Simulation summary

compound & system & method & remark & result \\
\hline
HfO2, polar orthorhombic phase (Pca21) & coherently strained (011) film, 0% biaxial, single ferroelectric domain, 1-axis long, 3-axis parallel to the fluorite-referenced polarization & r2SCAN+rVV10 & - & clamped-ion piezoelectric constant e33 0.62 C/m²; internal-strain part of the piezoelectric constant e33 -2.02 C/m²; clamped-ion elastic constant C33 455 GPa \\
wurtzite Al0.75Sc0.25N with substitutional Be (4.17% of cations) and substitutional O (4.17% of anions) & zero external stress, random alloy modelled by one Al34Sc12Be2N46O2 SQS, no domain walls & r2SCAN+rVV10 & - & clamped-ion piezoelectric constant e33 -0.49 C/m²; internal-strain part of the piezoelectric constant e33 2.80 C/m²; clamped-ion elastic constant C33 385 GPa \\
polar Pca2₁ phase of HfO2 with 12.5 cat.% Te & zero stress, single Hf28Te4O64 SQS, single domain, axis 1 ∥ long axis, axis 3 ∥ P (fluorite reference) & r2SCAN+rVV10 & functionals disagree widely & clamped-ion piezoelectric constant e33 0.63 C/m²; internal-strain part of the piezoelectric constant e33 -1.41 C/m² \\
polar orthorhombic (Pca21) HfO2 with Al on 3.12% of the cation sites and Nb on 3.12% of the cation sites & stress-free, one quasi-random Hf30AlNbO64 cell, single domain, axis 1 the long one and 3 along the polarization as counted from fluorite & r2SCAN+rVV10 & - & clamped-ion piezoelectric constant e33 0.61 C/m²; internal-strain part of the piezoelectric constant e33 -2.10 C/m²; clamped-ion elastic constant C33 458 GPa \\
polar Pca2₁ ZrO2 containing Al on 6.25% of cation sites together with compensating O-site vacancies on 1.56% of O sites & Zr30Al2O63 SQS (one configuration), (001) film, in-plane strain +1% biaxial, single domain, long axis labelled 1, polarization axis labelled 3 with its sense taken from the fluorite parent & r2SCAN+rVV10 & - & clamped-ion piezoelectric constant e33 0.53 C/m²; internal-strain part of the piezoelectric constant e33 -1.93 C/m²; clamped-ion elastic constant C33 424 GPa \\
wurtzite AlN with 25% In on the cation sublattice, the In atoms filling neighboring basal planes in turn & relaxed lattice, Al36In12N48 simulation cell, single ferroelectric domain & r2SCAN+rVV10 & - & clamped-ion piezoelectric constant e33 -0.57 C/m²; internal-strain part of the piezoelectric constant e33 1.74 C/m²; clamped-ion elastic constant C33 450 GPa \\
Pca2₁ ZrO2 with Gd on 6.25% and Nb on 6.25% of the cation sites & zero stress, single Zr28Gd2Nb2O64 SQS, single domain, axis 1 ∥ long axis, axis 3 ∥ P (fluorite reference) & r2SCAN+rVV10 & - & clamped-ion piezoelectric constant e33 0.66 C/m²; internal-strain part of the piezoelectric constant e33 -2.48 C/m²; clamped-ion elastic constant C33 419 GPa \\
AlN (wurtzite), Mg content 16.7% and Hf content 16.7% of cation sites & (0001)-oriented film at -1% biaxial strain, single Al32Mg8Hf8N48 special quasirandom structure, monodomain & r2SCAN+rVV10 & - & clamped-ion piezoelectric constant e33 -0.51 C/m²; internal-strain part of the piezoelectric constant e33 2.56 C/m²; clamped-ion elastic constant C33 413 GPa \\
Hf0.5Zr0.5O2 in the polar orthorhombic phase (space group Pca2_1, No. 29) with uncompensated V_O on 3.12% of O sites & Hf16Zr16O62 SQS (one configuration), (111) film, in-plane strain +2% biaxial, single domain, long axis labelled 1, polarization axis labelled 3 with its sense taken from the fluorite parent & r2SCAN+rVV10 & - & clamped-ion piezoelectric constant e33 0.64 C/m²; internal-strain part of the piezoelectric constant e33 -2.39 C/m²; clamped-ion elastic constant C33 404 GPa \\
wurtzite AlN alloyed with Lu at 16.7% of the cation sites & (0001)-oriented film at -2% biaxial strain, single Al40Lu8N48 special quasirandom structure, monodomain & r2SCAN+rVV10 & - & clamped-ion piezoelectric constant e33 -0.59 C/m²; internal-strain part of the piezoelectric constant e33 1.95 C/m²; clamped-ion elastic constant C33 448 GPa \\
polar orthorhombic (Pca21) Hf0.5Zr0.5O2 with Al on 18.8% of the cation sites and compensating vacancies on 4.69% of the O sites & stress-free, one quasi-random Hf13Zr13Al6O61 cell, single domain, axis 1 the long one and 3 along the polarization as counted from fluorite & r2SCAN+rVV10 & - & clamped-ion piezoelectric constant e33 0.42 C/m²; internal-strain part of the piezoelectric constant e33 -1.83 C/m²; clamped-ion elastic constant C33 417 GPa \\
o-HfO2:Zr (Pca2₁, 50% of cations) with the dopants filling successive neighbouring cation planes stacked along [010] & 0 GPa, relaxed Hf16Zr16O64 supercell, single domain, 1-axis on the long axis, 3-axis on the polarization vector as defined from cubic fluorite & r2SCAN+rVV10 & - & clamped-ion piezoelectric constant e33 0.64 C/m²; internal-strain part of the piezoelectric constant e33 -2.17 C/m²; clamped-ion elastic constant C33 439 GPa \\
polar Pca2₁ HfO2 containing Co on 6.25% of cation sites together with compensating O-site vacancies on 3.12% of O sites & zero stress, single Hf30Co2O62 SQS, single domain, axis 1 ∥ long axis, axis 3 ∥ P (fluorite reference) & r2SCAN+rVV10 & - & clamped-ion piezoelectric constant e33 0.56 C/m²; internal-strain part of the piezoelectric constant e33 -1.71 C/m²; clamped-ion elastic constant C33 438 GPa \\
Pca2_1 ZrO2:(Gd,Ce) with 6.25% Gd and 3.12% Ce on the cation sublattice and 1.56% charge-compensating V_O on the O sublattice & zero stress, single Zr29Gd2CeO63 SQS, single domain, axis 1 ∥ long axis, axis 3 ∥ P (fluorite reference) & r2SCAN+rVV10 & - & clamped-ion piezoelectric constant e33 0.59 C/m²; internal-strain part of the piezoelectric constant e33 -2.09 C/m²; clamped-ion elastic constant C33 411 GPa \\
wurtzite AlN alloyed with In at 4.17% of the cation sites & zero external stress, random alloy modelled by one Al46In2N48 SQS, no domain walls & r2SCAN+rVV10 & - & clamped-ion piezoelectric constant e33 -0.45 C/m²; internal-strain part of the piezoelectric constant e33 1.92 C/m²; clamped-ion elastic constant C33 468 GPa \\
Pca2_1 Hf0.5Zr0.5O2:(Gd,Ge) with 12.5% Gd and 6.25% Ge on the cation sublattice and 3.12% charge-compensating V_O on the O sublattice & zero stress, single Hf13Zr13Gd4Ge2O62 SQS, single domain, axis 1 ∥ long axis, axis 3 ∥ P (fluorite reference) & r2SCAN+rVV10 & - & clamped-ion piezoelectric constant e33 0.49 C/m²; internal-strain part of the piezoelectric constant e33 -1.14 C/m²; clamped-ion elastic constant C33 421 GPa \\